Calculated properties

At the PBEsol level, a neutral Hf-on-Ti antisite (site 2 of 2) in HfTi2N3 [P-1] (24-atom cell, from the pure elements) shows an E_f of 0.25 eV.
According to r2SCAN, the (001) surface plane of Mg-In-Bi compound Mg₂InBi [Pmmn] (d_slab = 10.5 Å) has a work function of 3.66 eV.
At the HSEsol level, the (010) surface of YNbO4 [P2/c] (16.2 Å film) shows a computed direct band gap of 4.820 eV. Experimentally, bulk YNbO4 (C2/c) has an optical gap of 4.1 eV (absorbance spectrum).
According to HISS, the (11-20) surface plane of calcium mercury oxide CaHgO₂ [P6₃/mmc] (d_slab = 8.9 Å) has a computed band gap Eg of 4.28 eV.
According to LDA, a Rh atom occupying an Ag lattice site in chalcopyrite silver indium disulfide [I-42d] (doped with 25% rhodium) (remark: doubtful) has a total spin moment ms of the cell of 0.374 μ_B and a largest local spin magnetic moment μ_spin of 0.231 μ_B.
According to HSE06, the (100) surface plane of W-Ru-Pt compound W₂RuPt [I4/mmm] (d_slab = 7.8 Å) (remark: doubtful) has a density of electronic states g(E) within roughly 0.2 eV on either side of the Fermi level of 0.634 states/eV per atom.
At the BLYP level, a Ti atom occupying an Ir lattice site in potassium sodium iridium hydride K₂NaIrH₆ [Fm-3m] (on 1 of 4 sublattice sites) shows a total spin moment ms of the cell of 1 μ_B and a largest local spin magnetic moment μ_spin of 0.773 μ_B.
According to PBEsol, the (100) surface plane of copper phosphide Cu₈P [I4/mmm] (d_slab = 7.6 Å) has a work function of 4.50 eV.
At the HSE06 level, neutral antisite Pb on the Te sublattice in Pb₃CdSe₃Te [R3m] (pure-element reservoirs, 32-atom supercell) (remark: doubtful: it includes the strain energy of another functional's geometry) shows an E_f of 2.60 eV.
At the LDA level, a neutral Al vacancy defect in AlBrI₂ [Cm] (pure-element reservoirs, 36-atom supercell) (remark: doubtful: it includes the strain energy of another functional's geometry) shows an E_f of 3.89 eV.
At the r2SCAN+SOC level, the Mg-Y-Au-Cu compound Mg₃Y₃AuCu₂ [P-62m] (remark: doubtful: it includes the strain energy of another functional's geometry) shows a formation energy per atom of -0.39 eV/atom.
At the AM05 level, Hf substituting for La in LaTa2N4 [Cmcm] (1 in 6) shows a density of electronic states g(E) within roughly 0.4 eV on either side of the Fermi level of 0.189 states/eV per atom.